Computed values

bare Cu(111), B atom (in B2H5; bonded to 4 H and B) of the adsorbed product of the step B2H6 → H* + B2H5* (B2H6 dissociates at its B-H bond), coverage 1.14 per nm² / RPBE ΔSCF on r2SCAN+rVV10 geometries (remark: not checked against measurements; the product may have lower forms) / core-level B 1s binding-energy shift (relative to B bonded to 4 H and B in gaseous B2H6, after adding the adsorbate-free surface's work function) -3.34 eV